DFT results

r2SCAN ΔSCF on r2SCAN+rVV10 geometries run on bare cubic TaN(100), distorted, surface Ta atom (bonded to 5 N, and to F of the adsorbate; 0.5 Å below the adsorbate-free surface's top heavy atom; one of 3 alike) beside reacted ClF3 (split into Cl (on Ta) and 3 × F (on Ta)), coverage 0.65 per nm² (remark: its lab check passed, but had no case like this; the thin slab distorts; the surface is metastable, as it has a lower form; the slab is probably too thin, so it may be 0.4 eV off; other products may be lower) finished: Ta 4f7/2 BE shift from the substrate signal = 0.35 eV, ΔBE_initial(Ta 4f7/2) vs. substrate peak = 0.15 eV, relaxation contribution to the Ta 4f7/2 chemical shift with respect to the substrate peak = 0.20 eV